{"compound": "elementary step HCOOH* → COOH* + H* on Ru(0001) precovered with 1.3 cyclopentadienyl groups per nm²", "system": "lateral cell area: 1.59 nm²", "method": "rev-vdW-DF2", "remark": "this method missed its lab check on clean surfaces' barriers; the clean surface's cell may differ in width", "change in apparent activation energy relative to the clean surface, both measured from the gas phase [eV]": 0.05}